| Crystal | Symmetry | System | Method | Remark | Result |
|---|---|---|---|---|---|
| diamond cubic Si | Fd-3m | interstitial F next to interstitial F, charge 0, C2h symmetry, local vibrational mode: the highest of 2 found about its light atoms | HSE06 at r2SCAN's lattice | further local modes may be missing | harmonic frequency calculated in the 64-atom host supercell with one k-point 583 cm⁻¹ |
| amorphous SiO2 surface with 4.1 OH groups per nm² | - | band of the umbrella of CH3 bonded to Si (2 modes per cell) at the reacting site after the step O-H* + SiMe3(NMe2) → O-SiMe2(NMe2)* + CH4, 1.5 nm² cell | PBEsol | such values missed their lab check in r2SCAN+rVV10; one small patch, and a learned potential made the glass; the product may have lower forms | intensity-weighted band center in the harmonic approximation 1227 cm⁻¹ |
| beta-N4Si3 | - | boron–titanium defect pair (B_Si–Ti_Si), charge -1, Cs symmetry, local vibrational mode: the highest of 3, mostly of atoms other than the defect's B, in a phonon gap | HSE06 at r2SCAN's lattice | its lab check passed, but had no case like this | harmonic vibrational wavenumber 801 cm⁻¹ |